[r²SCAN] Ca5MgP4 (#11): ε∞ = 7.26
[HSE06] KTlWO4 (#19): theoretical smallest direct band-gap energy Eg,dir = 5.26 eV, theoretical electronic band gap Eg with SOC included = 4.79 eV
[r2SCAN, for the best-conducting or the mean polarisation] TiReMn (#164) (remark: above a zero of ε1 at 0.55 eV that is too damped to count): lowest plasmon energy (best-conducting or mean polarization) = 10.61 eV
[r2SCAN+rVV10, averaged at 300 K] Ag2ZnTeI2 (#31): mean hole effective mass mh* = 0.68 m_e
[r²SCAN] KNa2VO4 (#121): net magnetization = 0.0 μB per atom
[r²SCAN] LaRh2B2C (#139): formation energy = -0.7 eV/atom
[r²SCAN] MgAgAl (#62): mass per unit volume = 4.82 g/cm³, energy relative to competing phases = 22 meV/atom, cohesive energy (E_coh) = 2.85 eV/atom, density of states at the Fermi energy = 0.29 per eV per atom
[HSE06] Li3AlCl6 (#146): theoretical energy gap = 6.6 eV